According to ωB97M-V//ωB97X-D3(BJ), gaseous GeCl2(CO) (name: carbonyldichlorogermanium) (remark: not checked against measurements) has a vertical ionisation energy (VIE) of 10.09 eV, an IP_ad of 9.56 eV, an EA_vert of 0.52 eV, an adiabatic electron affinity of 1.31 eV and an anion VDE of 1.98 eV. At the CCSD(T)//ωB97X-D3(BJ) level, gaseous AlMe2(nBu) (name: butyldimethylaluminium) shows a vertical ionisation energy (VIE) of 9.17 eV and an IP_ad of 8.25 eV. According to ωB97M-V//ωB97X-D3(BJ), gaseous SnF2I (name: difluoroiodotin) (remark: not checked against measurements) has a vertical ionisation energy (VIE) of 9.74 eV, an IP_ad of 8.96 eV and an adiabatic electron affinity of 4.02 eV. At the PBE0-D3(BJ)//ωB97X-D3(BJ) level, gaseous Te(OH)2 (name: dihydroxotellurium) (remark: not checked against measurements) shows a vertical ionisation energy (VIE) of 8.56 eV, an IP_ad of 8.29 eV, an adiabatic electron affinity of 1.04 eV and an anion VDE of 2.54 eV. According to ωB97M-V//ωB97X-D3(BJ), gaseous Sn(iPr)(NMe2)2 (name: bis(dimethylamido)(isopropyl)tin) (remark: not checked against measurements) has a vertical ionisation energy (VIE) of 6.66 eV, an IP_ad of 5.98 eV, an EA_vert of 1.35 eV, an adiabatic electron affinity of 2.02 eV and an anion VDE of 2.38 eV. According to ωB97M-V//ωB97X-D3(BJ), gaseous Ir(C5Me5)(cod) (name: (1,5-cyclooctadiene)(pentamethylcyclopentadienyl)iridium) (remark: not checked against measurements) has a vertical ionisation energy (VIE) of 6.68 eV and an IP_ad of 6.21 eV. At the ωB97M-V//ωB97X-D3(BJ) level, gaseous GeH2(NHMe2) (name: (dimethylamine)dihydridogermanium) (remark: not checked against measurements) shows a vertical ionisation energy (VIE) of 7.71 eV, an IP_ad of 7.09 eV, an adiabatic electron affinity (anion is a weakly bound complex of fragments) of 0.17 eV and a vertical electron detachment energy of the weakly bound anionic fragment complex of 1.30 eV. According to ωB97M-V//ωB97X-D3(BJ), gaseous TaO(OMe)2 (name: dimethoxooxotantalum) (remark: not checked against measurements) has a vertical ionisation energy (VIE) of 7.77 eV, an IP_ad of 7.29 eV, an EA_vert of 0.89 eV, an adiabatic electron affinity of 1.02 eV and an anion VDE of 1.14 eV. At the B2GP-PLYP-D3(BJ)//ωB97X-D3(BJ) level, gaseous TaO(NH2) (name: amidooxotantalum) (remark: not checked against measurements) shows a vertical ionisation energy (VIE) of 7.11 eV, an IP_ad of 7.05 eV, an EA_vert of 0.83 eV, an adiabatic electron affinity of 1.01 eV and an anion VDE of 1.26 eV. According to ωB97M-V//ωB97X-D3(BJ), gaseous Mo(CNMe) (name: (methyl isocyanide)molybdenum) (remark: a ground state's spin is unsure) has a vertical ionisation energy (VIE) of 6.29 eV. According to ωB97M-V//ωB97X-D3(BJ), gaseous BMe(OtBu) (name: (tert-butoxo)(methyl)boron) (remark: not checked against measurements) has a vertical ionisation energy (VIE) of 6.82 eV, an IP_ad of 5.11 eV, an adiabatic electron affinity of 0.15 eV and an anion VDE of 0.44 eV. According to PBE0-D3(BJ)//ωB97X-D3(BJ), gaseous GaCl(NMe2)2 (name: chlorobis(dimethylamido)gallium) has a vertical ionisation energy (VIE) of 7.70 eV. According to r²SCAN-D4//ωB97X-D3(BJ), gaseous GeHF3 (name: trifluorogermane) (remark: this method's mean absolute error is over its lab check's limit) has a vertical ionisation energy (VIE) of 13.53 eV. At the r²SCAN-D4//ωB97X-D3(BJ) level, gaseous BH2(OH) (name: hydroxyborane) (remark: not checked against measurements) shows a vertical ionisation energy (VIE) of 11.60 eV and an IP_ad of 10.67 eV. According to ωB97M-V//ωB97X-D3(BJ), gaseous SbF3 (name: antimony trifluoride) (remark: not checked against measurements) has a vertical ionisation energy (VIE) of 12.33 eV, an IP_ad of 12.00 eV, an adiabatic electron affinity of 1.02 eV and an anion VDE of 2.89 eV. According to B2GP-PLYP-D3(BJ)//ωB97X-D3(BJ), gaseous SiCpH2 (name: (cyclopentadienyl)dihydridosilicon) (remark: not checked against measurements) has a vertical ionisation energy (VIE) of 7.48 eV, an IP_ad of 6.06 eV, an EA_vert of 0.83 eV, an adiabatic electron affinity (anion optimises to a rearranged structure) of 1.53 eV and a vertical electron detachment energy of the rearranged anion of 2.25 eV.